First-principles data

r2SCAN predicts that the (110) surface plane of Ti$_2$RuNi$_2$Al$_5$ (P4/mmm, tetragonal) (4.1 Å film) has a N(E) within ~0.2 eV of E$_F$ of 0.558 states/eV per atom, an electron spin polarization in an energy window around E$_F$ of -9.45 % and a largest on-site spin moment of 0.792 μ_B.
WC predicts that the (100) surface plane of LaAuGaAl$_2$ (Imm2, orthorhombic) (6.5 Å film) (remark: doubtful) has a N(E) within ~0.2 eV of E$_F$ of 0.526 states/eV per atom.